DFT results

DFT-PBEsol gives the (11-20) surface of Hf2ZnC [R-3m] (8.1 Å film) a calculated band gap of 0.00 eV.
DFT-PBEsol gives InGa$_{4}$AlAs$_{2}$N$_{4}$ [P1] a calculated band gap of 0.76 eV.
hybrid DFT (HSE06) gives the NaAcTe$_{2}$ (11$\bar{2}$0) surface [R$\bar{3}$m] (film thickness 9.4 Å) a calculated band gap of 2.45 eV.
PET-OMat-S (machine-learned potential) gives VCrFe$_{4}$Pt$_{18}$ [I4/mmm] (remark: not the ground state) a transverse speed of sound in a polycrystal of 2.157 km/s and an elastic Debye temperature of 292.2 K.
DFT (r2SCAN) predicts that TiSi$_{3}$C$_{4}$ [Amm2] has a lattice constant a of 3.132 Å, a lattice constant b of 6.314 Å and a lattice constant c of 8.919 Å.
hybrid DFT (HSE06) predicts that Mn substituting for Zn in LiNbO3-type ZnGeO3 [R3c] (1 in 8) has a calculated widest gap near the Fermi level of 2.458 eV, a calculated gap between filled and empty levels of 2.458 eV, a net spin moment of the cell of 5 μB and a largest spin moment on one atom of 4.306 μB.
HSEsol predicts that the Zr$_{4}$AuGe (101) surface [P4/mcc] (film thickness 8.4 Å) has a calculated band gap of 0.00 eV.
MS1 gives the Ir$_{3}$Rh (111) surface [Pm$\bar{3}$m] (film thickness 13.2 Å) a calculated band gap of 0.00 eV.
DFT (r2SCAN) predicts that aluminum on the iron site (site 1 of 4) in ScTi$_{3}$Fe$_{8}$ [R3m] (site fraction 1/24) (remark: doubtful) has a density of states within about 0.4 eV of the Fermi level of 0.582 states/eV per atom, a spin polarisation near the Fermi level of -12.35 %, a net spin moment of the cell of 37.7 μB and a largest spin moment on one atom of 2.534 μB.
hybrid DFT (HSE06) predicts that As substituting for O (site 3 of 4) in Li2B4O7 [I41cd] (1 in 28) has a calculated widest gap near the Fermi level of 2.846 eV, a calculated gap between filled and empty levels of 2.403 eV, a net spin moment of the cell of 1 μB and a largest spin moment on one atom of 0.255 μB. When undoped Li2B4O7 (I41cd) is measured, the optical gap is 7.3 eV (absorption edge).
Stillinger-Weber (force field) predicts that Cd$_{4}$ZnSe$_{4}$S [P1] has a bulk modulus of 58 GPa.
hybrid DFT (HSE06) gives HfNb2TiO8 [Pm] a density of states within about 0.4 eV of the Fermi level of 0.156 states/eV per atom.
DFT (r2SCAN) gives the Sc$_{2}$ZrAl$_{6}$ (10$\bar{1}$0) surface [P6/mmm] (film thickness 6.6 Å) a surface energy of 1.40 J/m².
MS-PBEl gives P substituting for Cd in ilmenite CdSnO3 [R-3] (1 in 8) (remark: doubtful: it includes the strain energy of another functional's geometry) a substitution energy of 1.30 eV.
PET-OMat-S (machine-learned potential) gives Ba$_{2}$SrCaBi$_{2}$ [P$\bar{4}$m2] a volume of 42.0 Å³ per atom.
r2SCAN+SOC gives Sb substituting for P (site 6 of 6) in In4Ga3P6As [Imm2] (1 in 12) (remark: doubtful: it includes the strain energy of another functional's geometry) a substitution energy of 0.72 eV.